First-principles data

1. Mg3MnO4 in I4/mmm: r2SCAN+U field gradient Vzz (Mn) 2.61 ×10²¹ V/m², field gradient's asymmetry (Mn) 0.00, quadrupole coupling size (Mn) 20.8 MHz, highest NQR line (Mn) 6.25 MHz
2. Co4IrRh in F-43m: DFT-r2SCAN field gradient Vzz (Co) -5.86 ×10²¹ V/m², field gradient's asymmetry (Co) 0.00, quadrupole coupling size (Co) 59.5 MHz, highest NQR line (Co) 12.7 MHz, field gradient Vzz (Rh) 0.00 ×10²¹ V/m², field gradient Vzz (Ir) 0.00 ×10²¹ V/m²
3. InLiMgMo3O12 in P-1: DFT-r2SCAN field gradient Vzz (Li) -0.103 ×10²¹ V/m², field gradient's asymmetry (Li) 0.72, quadrupole coupling size (Li) 0.099 MHz, highest NQR line (Li) 0.054 MHz, field gradient Vzz (Mg) 0.62 ×10²¹ V/m², field gradient's asymmetry (Mg) 0.57
4. Cu3Au-type Pt3Ti: DFT-r2SCAN field gradient Vzz (Ti) 0.00 ×10²¹ V/m²
5. LiO6ScSi2 clinopyroxene in C2/c: DFT-r2SCAN field gradient Vzz (Li) -0.168 ×10²¹ V/m², field gradient's asymmetry (Li) 0.17, quadrupole coupling size (Li) 0.162 MHz, highest NQR line (Li) 0.081 MHz, field gradient Vzz (Sc) -1.25 ×10²¹ V/m², field gradient's asymmetry (Sc) 0.73
6. Ba2BiO9ScTi2 in Cmmm: DFT-r2SCAN field gradient Vzz (Ba) 2.17 ×10²¹ V/m², field gradient's asymmetry (Ba) 0.56, quadrupole coupling size (Ba) 12.4 MHz, highest NQR line (Ba) 6.51 MHz, field gradient Vzz (Bi) -3.50 ×10²¹ V/m², field gradient's asymmetry (Bi) 0.03
7. CeH4La in P4/mmm: DFT-r2SCAN field gradient Vzz (La) -1.17 ×10²¹ V/m², field gradient's asymmetry (La) 0.08, quadrupole coupling size (La) 5.81 MHz, highest NQR line (La) 1.24 MHz, field gradient Vzz (H) 0.03 ×10²¹ V/m²
8. Ba2GaPd4Sn in P-3m1: DFT-r2SCAN field gradient Vzz (Ba) -15.2 ×10²¹ V/m², field gradient's asymmetry (Ba) 0.00, quadrupole coupling size (Ba) 86.8 MHz, highest NQR line (Ba) 43.4 MHz, field gradient Vzz (Ga) 10.1 ×10²¹ V/m², field gradient's asymmetry (Ga) 0.00